DFT results

Compound	Symmetry	System	Theory	Calculated Eg (direct) [eV]
GaAlAsBi(11-20)	R3m, no. 160	4.3 Å slab	DFT (PBE)	1.507